formula, symmetry, theory, result
monoclinic Ba3Au3Sn, #12, DFT-r2SCAN, orbital-resolved DOS at E_F for Ba 5d (eV⁻¹ per Ba atom) 0.62; orbital-resolved DOS at E_F for Au 5d (eV⁻¹ per Au atom) 0.047; orbital-resolved DOS at E_F for Sn 5s (eV⁻¹ per Sn atom) 0.032; orbital-resolved DOS at E_F for Sn 5p (eV⁻¹ per Sn atom) 0.66
SrTaF7, P21/m, DFT-r2SCAN, volume per atom 13 Å^3/atom
tetragonal Sr2RhPt3In4, #115, DFT-r2SCAN, interband imaginary permittivity ε″ at 3 eV 7.2; interband imaginary permittivity ε″ at 5 eV 5.6
Ni5CoSe12, C2/m, r2SCAN+rVV10, magnetic moment 0.0 μB/atom
tetragonal Sr2Cu4Ga3Sn, #115, DFT-r2SCAN, real part ε_1 of the complex permittivity for 633 nm light -15; imaginary part of the relative permittivity at 633 nm 15
orthorhombic Ni2CuAl, #65, DFT-r2SCAN, real part ε_1 of the complex permittivity for 633 nm light -7.5; imaginary part of the relative permittivity at 633 nm 18
rhombohedral Sr3Ir2O9, #167, DFT-r2SCAN, elastic stiffness constant C11 176 GPa; elastic stiffness constant C12 68.2 GPa; elastic stiffness constant C13 48.4 GPa; elastic stiffness constant C33 144 GPa; elastic stiffness constant C44 2.5 GPa; elastic stiffness constant C14 -1.1 GPa
Sr8AsN4, C2/m, r2SCAN+rVV10, elastic stiffness constant C44 9.2 GPa; elastic stiffness constant C55 10.9 GPa; elastic stiffness constant C66 21.7 GPa; elastic stiffness constant C15 -2.4 GPa; elastic stiffness constant C25 3.6 GPa; elastic stiffness constant C35 1.5 GPa